Crystal & Case & Theory & Remark & Result \\
\hline
α-cristobalite SiO$_2$(101) with 4.9 Q³ silanols/nm² & C atom (in C4H10AlO3; bonded to 2 H, C and Al) of the adsorbed product of the step O-AlEt2* + O3 → O-AlEt(OOOEt)* (earlier: AlEt3 monomer binds at O-H and loses Et as C2H6), coverage 0.61 per nm² & PBEsol ΔSCF on r2SCAN+rVV10 geometries & its lab check passed, but had no case like this; the product may have lower forms & C 1s BE (vs. E$_{vac}$ of the adsorbate-free surface, one-point calibration to experiment) 289.07 eV \\
clean AlN(10$\bar{1}$0) surface & C atom (in C5H2F5O2; bonded to H and 2 C, and to N of the surface) of reacted hexafluoroacetylacetone (enol) (split into C5H2F5O2 (on Al and N) and F (on Al)), coverage 1.08 per nm² & PBEsol ΔSCF on r2SCAN+rVV10 geometries & its lab check passed, but had no case like this; other products may be lower & C 1s BE (vs. E$_{vac}$ of the adsorbate-free surface, one-point calibration to experiment) 291.63 eV \\
clean c-TaN(100) with a distorted structure & C atom (bonded to H, 2 C and Zr; one of 5 alike) of intact adsorbed ZrCp(NMe2)3, coverage 0.65 per nm² & r2SCAN ΔSCF on r2SCAN+rVV10 geometries & its lab check passed, but had no case like this; the thin slab distorts; the surface is metastable, as it has a lower form; the slab is probably too thin, so it may be 0.4 eV off; the hole is probably overscreened in this small cell; a charge-transfer final state, so the main line may lie higher & C 1s core-level binding energy relative to E$_F$ (calibrated against one experimental peak) 285.40 eV \\
clean p(2×2)-reconstructed Si$_{0.5}$Ge$_{0.5}$(100) surface with asymmetric dimers & C atom (in C8H13Pt; bonded to 3 C) of reacted Pt(MeCp)Me3 (split into C8H13Pt (on Ge and Si) and CH3 (on Si)), coverage 0.82 per nm² & PBEsol ΔSCF on r2SCAN+rVV10 geometries & its lab check passed, but had no case like this; one random arrangement of the alloy; other products may be lower; less sure, as electrons probably drifted into a level that the hole pulls down & C 1s BE (vs. E$_{vac}$ of the adsorbate-free surface, one-point calibration to experiment) 289.59 eV \\
pristine palladium (111) substrate & C atom (in C3H9Si; bonded to 3 H and Si; one of 3 alike) of reacted SiHMe3 (split into C3H9Si (on Pd) and H (on Pd)), coverage 0.95 per nm² & r2SCAN ΔSCF on r2SCAN+rVV10 geometries & its lab check passed, but had no case like this; other products may be lower & C 1s core-level binding energy relative to E$_F$ (calibrated against one experimental peak) 283.17 eV \\
bare W(110) & C atom (bonded to H and 2 C, and to W of the surface; C-C 1.48 to 1.49 Å, C-surface W 2.22 Å) of intact adsorbed Mo(C6H6)2, coverage 0.88 per nm² & r2SCAN ΔSCF on r2SCAN+rVV10 geometries & its lab check passed, but had no case like this; partly dissociated, with a bond stretched by over 18% & C 1s core-level binding energy relative to E$_F$ (calibrated against one experimental peak) 283.60 eV \\
0.25 ML O(fcc)/Pt(111)-(2×2) & C atom (in C9H9O3Ru; bonded to 2 H, C and Ru; C-C 1.43 Å, C-Ru 2.18 Å) of the adsorbed product of the step Ru(dmbd)(CO)3 → C9H9O3Ru* + H* (Ru(dmbd)(CO)3 dissociates at a C-H bond of one of the diene's methyls; dmbd = 2,3-dimethylbutadiene), coverage 0.94 per nm² & RPBE ΔSCF on r2SCAN+rVV10 geometries & its lab check passed, but had no case like this; the program warned about the relaxation's electronic state; the product may have lower forms & C 1s core-level binding energy relative to E$_F$ (calibrated against one experimental peak) 283.82 eV \\
pristine copper (100) substrate & C atom (bonded to 3 H and C; one of 2 alike) of intact adsorbed Ru(EtCp)2, coverage 0.99 per nm² & RPBE ΔSCF on r2SCAN+rVV10 geometries & its lab check passed, but had no case like this; partly dissociated, with a bond stretched by over 18% & C 1s core-level binding energy relative to E$_F$ (calibrated against one experimental peak) 285.19 eV \\
bare Ge(100), with buckled dimers (p(2×2)) & C atom (bonded to 2 O and C) of intact adsorbed EtCOOH, coverage 0.78 per nm² & HSE06 ΔSCF on r2SCAN+rVV10 geometries & less sure, as electrons probably drifted into a level that the hole pulls down & C 1s BE (vs. E$_{vac}$ of the adsorbate-free surface, one-point calibration to experiment) 293.56 eV \\
4H-SiC (11$\bar{2}$0), clean & surface C atom (bonded to H and 3 Si; level with the adsorbate-free surface's top heavy atom) beside reacted MeOH (split into CH3O (on Si) and H (on C)), coverage 0.93 per nm² & PBEsol ΔSCF on r2SCAN+rVV10 geometries & other products may be lower & C 1s BE (vs. E$_{vac}$ of the adsorbate-free surface, one-point calibration to experiment) 288.98 eV; C 1s chemical shift referenced to the substrate's own C 1s line 0.88 eV \\
β-Si$_3$N$_4$(0001) slab terminated by 6.0 NH$_2$ and 6.0 NH per square nanometer of surface & C atom (in C6H14O3V; bonded to 3 H and C; one of 4 alike) of the adsorbed product of the step N-H* + VO(OiPr)3 → N-VO(OiPr)2* + iPrOH, coverage 0.67 per nm² & r2SCAN ΔSCF on r2SCAN+rVV10 geometries & its lab check passed, but had no case like this; the product may have lower forms & C 1s BE (vs. E$_{vac}$ of the adsorbate-free surface, one-point calibration to experiment) 289.24 eV \\
C-type (bixbyite) In$_2$O$_3$(111) without adsorbates & C atom (bonded to 3 H and C) of intact adsorbed EtOH, coverage 0.56 per nm² & HSE06 ΔSCF on r2SCAN+rVV10 geometries & - & C 1s BE (vs. E$_{vac}$ of the adsorbate-free surface, one-point calibration to experiment) 290.58 eV \\
chlorinated rutile TiO2(110), with 2.6 terminal Cl and 2.6 bridging Cl per nm² & C atom (bonded to 2 H, O and C) of intact adsorbed EtOH, coverage 0.87 per nm² & r2SCAN ΔSCF on r2SCAN+rVV10 geometries & its lab check passed, but had no case like this & C 1s BE (vs. E$_{vac}$ of the adsorbate-free surface, one-point calibration to experiment) 292.57 eV \\
clean GaN(10$\bar{1}$0) surface & C atom (bonded to 3 H and C; C-C 1.52 Å) of intact adsorbed SiH3(NiPr2), coverage 1.01 per nm² & r2SCAN ΔSCF on r2SCAN+rVV10 geometries & its lab check passed, but had no case like this; at best metastable, as a reacted form is lower & C 1s BE (vs. E$_{vac}$ of the adsorbate-free surface, one-point calibration to experiment) 290.04 eV \\
pristine ruthenium (0001) substrate & C atom (in C7H9Ru; bonded to 3 H and C) of the adsorbed product of the step Ru(EtCp)2 → Ru(EtCp)* + EtCp*, coverage 0.99 per nm² & PBEsol ΔSCF on r2SCAN+rVV10 geometries & its lab check passed, but had no case like this; the product may have lower forms & C 1s core-level binding energy relative to E$_F$ (calibrated against one experimental peak) 284.72 eV \\
clean m-HfO$_2$(001) & C atom (bonded to 3 F and C; C-F 1.33 to 1.36 Å, C-C 1.51 Å) of intact adsorbed hexafluoroacetylacetone (enol), coverage 0.95 per nm² & HSE06 ΔSCF on r2SCAN+rVV10 geometries & its lab check passed, but had no case like this; the surface is metastable, as it has a lower form; at best metastable, as a reacted form is lower; a bond of the surface opens & C 1s BE (vs. E$_{vac}$ of the adsorbate-free surface, one-point calibration to experiment) 298.22 eV \\
pristine molybdenum (110) substrate & C atom (bonded to O and 2 C, and to Mo of the surface; C-O 1.42 Å, C-C 1.47 to 1.51 Å, C-surface Mo 2.36 Å; one of 2 alike) of intact adsorbed Ru(acac)3, coverage 0.65 per nm² & RPBE ΔSCF on r2SCAN+rVV10 geometries & its lab check passed, but had no case like this; partly dissociated, with a bond stretched by over 18%; at best metastable, as a reacted form is lower & C 1s core-level binding energy relative to E$_F$ (calibrated against one experimental peak) 285.45 eV \\
bare Ta(110) & C atom (in C14H17Ru; bonded to H and 2 C, and to 2 Ta of the surface) of reacted Ru(EtCp)2 (split into C14H17Ru (on Ta) and H (on Ta)), coverage 0.81 per nm² & r2SCAN ΔSCF on r2SCAN+rVV10 geometries & its lab check passed, but had no case like this; other products may be lower & C 1s core-level binding energy relative to E$_F$ (calibrated against one experimental peak) 284.33 eV \\
pristine cobalt (0001) substrate & C atom (in CH3Al; bonded to 3 H and Al) of reacted AlMeCl2 (split into CH3Al (on Co) and 2 × Cl (on Co)), coverage 1.19 per nm² & PBEsol ΔSCF on r2SCAN+rVV10 geometries & its lab check passed, but had no case like this; other products may be lower; the hole is probably overscreened in this small cell & C 1s core-level binding energy relative to E$_F$ (calibrated against one experimental peak) 283.59 eV \\
hydroxylated wurtzite ZnO(10-10), with 3.0 terminal OH, 3.0 bridging OH and 3.0 H2O per nm² & C atom (in C4H10AlO; bonded to 3 H and Al) of the adsorbed product of the step O-H* + AlMe2(OiPr) → O-AlMe(OiPr)* + CH4, coverage 0.75 per nm² & PBEsol ΔSCF on r2SCAN+rVV10 geometries & its lab check passed, but had no case like this; the product may have lower forms & C 1s BE (vs. E$_{vac}$ of the adsorbate-free surface, one-point calibration to experiment) 288.31 eV \\
clean Si(111)-(2×2) adatom–rest-atom surface & C atom (in CH3; bonded to 3 H, and to Si of the surface) of reacted AlMe3 (split into C2H6Al (on Si) and CH3 (on Si)), coverage 0.65 per nm² & PBEsol ΔSCF on r2SCAN+rVV10 geometries & its lab check passed, but had no case like this; the real surface's full reconstruction is left out; other products may be lower & C 1s BE (vs. E$_{vac}$ of the adsorbate-free surface, one-point calibration to experiment) 288.60 eV \\
clean amorphous Al$_2$O$_3$ surface & C atom (in C2H3O2; bonded to 3 H and C) of reacted acetic acid (split into C2H3O2 (on Al) and H (on O)), coverage 0.90 per nm² & HSE06 ΔSCF on r2SCAN+rVV10 geometries & one small patch, and a learned potential made the glass; other products may be lower & C 1s BE (vs. E$_{vac}$ of the adsorbate-free surface, one-point calibration to experiment) 291.09 eV \\
clean Cu$_2$O(111) surface & C atom (bonded to 3 H and N; one of 2 alike) of intact adsorbed SiMe3(NMe2), coverage 0.81 per nm² & PBEsol ΔSCF on r2SCAN+rVV10 geometries & its lab check passed, but had no case like this; another termination may be more stable; the surface is metastable, as it has a lower form & C 1s BE (vs. E$_{vac}$ of the adsorbate-free surface, one-point calibration to experiment) 290.89 eV \\
clean RuAl(110) surface & C atom (bonded to 2 C, and to Ru of the surface) of intact adsorbed dicobalt hexacarbonyl tert-butylacetylene, coverage 1.00 per nm² & RPBE ΔSCF on r2SCAN+rVV10 geometries & its lab check passed, but had no case like this; partly dissociated, with a bond stretched by over 18%; at best metastable, as a reacted form is lower & C 1s core-level binding energy relative to E$_F$ (calibrated against one experimental peak) 283.75 eV \\